Formula; Case; Functional; in-plane strain perpendicular to the loading direction [%]
HfVSe4; free-standing 2D crystal, uniaxial strain of -1% parallel to the shortest primitive vector; GGA-PBEsol; 0.162
SnPt2SSe5; free-standing 2D crystal, +1% in-plane uniaxial strain perpendicular to the shortest lattice vector; GGA-PBE; -0.203
ZrSnS4; free-standing 2D crystal, -1% in-plane uniaxial strain perpendicular to the shortest lattice vector; GGA-PBE; 0.205
HfTiS2Se2; free-standing 2D crystal, uniaxial strain of +1% parallel to the shortest primitive vector; r²SCAN; -0.210
WReS4; sheet, +2% uniaxial strain in its plane, at right angles to a shortest lattice vector; DFT-LDA; -0.387
SnGeSSe; free-standing 2D crystal, uniaxial strain of -1% parallel to the shortest primitive vector; GGA-PBEsol; 0.781
ScSb3Se2Te4; free-standing 2D crystal, +1.2% in-plane uniaxial strain perpendicular to the shortest lattice vector; GGA-PBE; -0.188
AlSe (aluminum monoselenide); free-standing 2D crystal, uniaxial strain of -0.75% parallel to the shortest primitive vector; r²SCAN; 0.063
HfSSe; free-standing 2D crystal, uniaxial strain of -0.8% parallel to the shortest primitive vector; DFT-LDA; 0.160
NbMoS4; free-standing 2D crystal, +0.75% in-plane uniaxial strain perpendicular to the shortest lattice vector; GGA-PBEsol; -0.192
WMoS4; sheet, +1% uniaxial strain along a shortest lattice vector; GGA-PBEsol; -0.219
TiMoTe4; free-standing 2D crystal, uniaxial strain of +2% parallel to the shortest primitive vector; GGA-PBEsol; 0.081
As2Se3; sheet, +1.6% uniaxial strain along a shortest lattice vector; GGA-PBEsol; -0.392
BiNbSe4; free-standing 2D crystal, -1.5% in-plane uniaxial strain perpendicular to the shortest lattice vector; DFT-LDA; 0.762
Bi3SbTe6; free-standing 2D crystal, uniaxial strain of +1.2% parallel to the shortest primitive vector; GGA-PBE; -0.314
In2GaSe3; free-standing 2D crystal, uniaxial strain of +0.5% parallel to the shortest primitive vector; GGA-PBEsol; -0.142
ordered MoSe0.5S1.5; free-standing 2D crystal, uniaxial strain of -0.8% parallel to the shortest primitive vector; GGA-PBEsol; 0.178
MoReS2Te2; sheet, -1.2% uniaxial strain along a shortest lattice vector; GGA-PBEsol; 0.305
TiBr2 (titanium dibromide); free-standing 2D crystal, uniaxial strain of +2.4% parallel to the shortest primitive vector; r²SCAN; -0.362
ordered WSe1.5S0.5; free-standing 2D crystal, uniaxial strain of +1% parallel to the shortest primitive vector; GGA-PBE; -0.200
Bi3SbSe6; sheet, +1% uniaxial strain in its plane, at right angles to a shortest lattice vector; GGA-PBEsol; -0.269
ordered MoSe0.5Te1.5; free-standing 2D crystal, uniaxial strain of -1% parallel to the shortest primitive vector; GGA-PBE; 0.222
WSSe; free-standing 2D crystal, +2% in-plane uniaxial strain perpendicular to the shortest lattice vector; GGA-PBEsol; -0.345
Hf2S3Se; sheet, +3% uniaxial strain in its plane, at right angles to a shortest lattice vector; GGA-PBE; -0.486